Simulation summary

- trigonal Ti2CrN [P-3m1], lattice fixed to that of Hf2CrN: r2SCAN meta-GGA total magnetic moment per atom 0.0 μB/atom
- tetragonal yttrium tantalate (YTaO4) [I4_1/amd]: PET-OMAD-S (machine-learned potential) mean κ_lat (T = 300 K) 2.406 W m-1 K-1, lattice contribution to the thermal conductivity normal to the c axis at room temperature 2.216 W m-1 K-1, κph ∥ c at room temperature 2.784 W m-1 K-1, isotropic average of the lattice thermal conductivity tensor at room temperature in the absence of isotopic disorder 2.407 W m-1 K-1
- rhombohedral BaLuTe2 [R-3m]: MACE-MPA-0 (machine-learned potential) atomic volume 35 Å³ per atom
- orthorhombic BaCu4As2 [Cmmm], under biaxial strain of +2.4% in the (100) plane: DFT (PBEsol) lowest optical phonon frequency at Γ (imaginary shown as negative) 22.52 cm^-1
- tetragonal Pt2AgAu5 [I4/mmm], uniaxially strained by -3% along [110], zero transverse strain: PET-OMAD-S (machine-learned potential) (remark: without LO-TO splitting) highest-frequency Γ mode without LO–TO splitting 193 cm^-1
- rhombohedral Na2TaBiO6 [R3], pressure: 4 GPa: GLLB-SC calculated minimum direct band gap 3.615 eV
- monoclinic Lu2InSn3O6 [C2/m], under biaxial strain of -3% in the (010) plane: HSE06 hybrid DFT (remark: doubtful) strain energy per atom 21.96 meV/atom
- CsRbK2I4 [P2/m]: r2SCAN meta-GGA crystallographic density Dx 3.367 g/cm3, mean nearest-neighbour (NN) spacing 3.611 Å, a-axis lattice constant 8.984 Å, lattice parameter b 5.178 Å, length of lattice vector c 9.034 Å, β (conventional cell) 109.3 deg
- monoclinic Sc2CuPdAl2 [C2/m]: SevenNet-0 (machine-learned potential) bulk modulus B 105 GPa
- tetragonal Mg2ZrAu4Ge [P4/mmm]: DFT (PBEsol) elastic stiffness c33 144.8 GPa, elastic stiffness c44 38.65 GPa, Voigt-Reuss-Hill Poisson ratio ν_VRH 0.364, longitudinal sound velocity vl (polycrystalline) 3.567 km/s, aggregate shear-wave velocity VS 1.650 km/s, elastic Debye temperature θD 211.2 K
- tetragonal KAgC2 [P4/mmm]: r²SCAN+D3(BJ)-ATM calculated minimum direct band gap 2.751 eV
- HfIrAuIn [F-43m]: HSE06 hybrid DFT atomic volume 18 Å³ per atom
- tetragonal TiNb2Sn [P4_2/mmc]: MACE-MPA-0 (machine-learned potential) (remark: doubtful: the cell is unstable against strain in DFT) elastic stiffness c44 59.83 GPa, Voigt-Reuss-Hill Poisson ratio ν_VRH 0.293, longitudinal sound velocity vl (polycrystalline) 5.379 km/s, aggregate shear-wave velocity VS 2.911 km/s, elastic Debye temperature θD 364.4 K
- trigonal InGaN2 [P3m1], uniaxial [0001] strain of -1%: PET-OMAD-S (machine-learned potential) (remark: without LO-TO splitting) highest-frequency Γ mode without LO–TO splitting 646 cm^-1
- trigonal BaSrPd2Ga2 [P-3m1]: DFT-LDA (remark: doubtful: it relaxed to a cell whose proportions differ from the given one's by over 8%) density of states within about 0.2 eV of the Fermi energy 0.574 states/eV per atom
- trigonal silver aluminum sulfide (AgAlS2) [P3m1]: DFT (PBEsol) formation energy per atom -0.7 eV/atom